First-principles data

TiAu₄ (I4/m, no. 87), -1.5% uniaxial strain parallel to [100] by HSE06 hybrid DFT -> electronic density of states near the Fermi level (within about 0.2 eV) 0.384 states/eV per atom, E_strained − E_unstrained 0.776 meV atom⁻¹, uniaxial stress (+ tensile, − compressive) -0.855 GPa
Nb2WTaC4 (Cm) by rev-vdW-DF2 -> electronic density of states near the Fermi level (within about 0.2 eV) 0.670 states/eV per atom
HfZrS2Te2 (P3m1) by optB88-vdW -> electronic density of states near the Fermi level (within about 0.2 eV) 0.193 states/eV per atom, G_VRH 16.01 GPa, Young's modulus E in the Hill approximation 40.98 GPa, stiffness matrix element C11 95.20 GPa, stiffness matrix element C12 23.23 GPa, stiffness matrix element C13 12.47 GPa
CoCuAl₄ (R3̄m, no. 166), cell parameters taken from PtCuAl₄ by MS0 -> electronic density of states near the Fermi level (within about 0.2 eV) 0.494 states/eV per atom
SrW₂Si₂C (P4/mmm, no. 123) by DFT (PBEsol) -> electronic density of states near the Fermi level (within about 0.2 eV) 0.440 states/eV per atom, G_VRH 112.2 GPa, Young's modulus E in the Hill approximation 274.9 GPa, stiffness matrix element C11 417.4 GPa, stiffness matrix element C12 87.37 GPa, stiffness matrix element C13 73.89 GPa
Sc₂HfN₃ (Immm, no. 71) by r2SCAN+SOC -> electronic density of states near the Fermi level (within about 0.2 eV) 0.175 states/eV per atom
ZrPt₂S₂Te₄ (P3m1, no. 156), (0001) plane strained biaxially by +0.75% by optB88-vdW -> electronic density of states near the Fermi level (within about 0.2 eV) 0.459 states/eV per atom, E_strained − E_unstrained 1.119 meV atom⁻¹, average in-plane stress (tensile positive) 0.847 GPa
PtPdIn (C2/m, no. 12) by v2-sregTM -> electronic density of states near the Fermi level (within about 0.2 eV) 0.322 states/eV per atom